DFT results

crystal  system  theory  remark  result
orthorhombic (Pca2_1) ZrO2(001) ferroelectric capacitor with Mo(110) electrodes at zero bias  8 cation planes thick, bcc Mo strained to fit the film, abrupt single-domain model, polarization counted from cubic fluorite, with 1 O added for each outermost cation at its top interface, polarized away from the top interface, planes counted from the interface that the polarization points away from  r2SCAN+rVV10  not checked against measurements  cation–anion polar displacement along the film normal in cation plane 7 0.27 Å
orthorhombic (Pca2_1) Hf0.5Zr0.5O2(001) ferroelectric capacitor with O-terminated RuO2(100) electrodes at zero bias  8 cation planes thick, ordered alloy, rutile RuO2 strained to fit the film, abrupt single-domain model, polarization counted from cubic fluorite, with 1/2 O added for each outermost cation at its top interface, polarized away from the top interface, planes counted from the interface that the polarization points away from  r2SCAN+rVV10  not checked against measurements; the film became distorted at an interface  cation–anion polar displacement along the film normal in cation plane 7 0.17 Å
a shorted capacitor of wurtzite Al0.67Sc0.33N (0001) between Ru(0001) electrodes  8 cation planes thick, ordered alloy with zigzag chains of the rarer cation, hcp Ru strained to fit the film, abrupt single-domain model, with 2/3 N added for each outermost cation at its top interface, polarized toward the top interface, planes counted from the interface that the polarization points away from  r2SCAN+rVV10  not checked against measurements  cation–anion polar displacement along the film normal in cation plane 7 0.52 Å; cation–anion polar displacement along the film normal in cation plane 8 0.56 Å
wurtzite Al0.75Sc0.25N(0001) thin-film capacitor with its top and bottom V(110) electrodes shorted together  8 cation planes thick, ordered alloy with zigzag chains of the rarer cation, bcc V strained to fit the film, single domain, planes counted from the interface that the polarization points away from  r2SCAN+rVV10  not checked against measurements; the electrode is strained by up to 5.3%; an interface reacted  cation–anion polar displacement along the film normal in cation plane 7 0.57 Å; cation–anion polar displacement along the film normal in cation plane 8 -0.07 Å
shorted MIM structure with rhodium-terminated RhAl(001) plates and a (001)-oriented P4mm PbZr0.5Ti0.5O3 insulator  17 cation planes thick, ending in PbO, ordered alloy, CsCl-type RhAl strained to fit the film, abrupt single-domain model, planes counted from the interface that the polarization points away from  r2SCAN+rVV10  not checked against measurements; the electrode is strained by up to 5.2%  cation–anion polar displacement along the film normal in cation plane 7 0.47 Å; cation–anion polar displacement along the film normal in cation plane 8 0.35 Å; cation–anion polar displacement along the film normal in cation plane 9 0.47 Å; cation–anion polar displacement along the film normal in cation plane 10 0.35 Å; cation–anion polar displacement along the film normal in cation plane 11 0.47 Å; cation–anion polar displacement along the film normal in cation plane 12 0.35 Å
a shorted capacitor of tetragonal (P4mm) BaTiO3 (001) between Pt(001) electrodes  17 cation planes thick, ending in TiO2, fcc Pt strained to fit the film, abrupt single-domain model, with Sn in place of all the outermost cations at its top interface, polarized toward the top interface, reached by spontaneous reversal from the opposite polarity, planes counted from the interface that the polarization points away from  r2SCAN+rVV10  not checked against measurements  cation–anion polar displacement along the film normal in cation plane 7 0.18 Å; cation–anion polar displacement along the film normal in cation plane 8 0.18 Å; cation–anion polar displacement along the film normal in cation plane 9 0.18 Å; cation–anion polar displacement along the film normal in cation plane 10 0.18 Å; cation–anion polar displacement along the film normal in cation plane 11 0.18 Å; cation–anion polar displacement along the film normal in cation plane 12 0.18 Å